crystal	symmetry	case	functional	E − E(Cm, form 1) [meV atom⁻¹]
InGaAlSb3	Cm	started as Cm (form 2)	GGA-PBEsol	-5.24
ordered Cd0.5Zn0.5O	P3m1, No. 156	-	PET-OMat-S (machine-learned potential)	14.40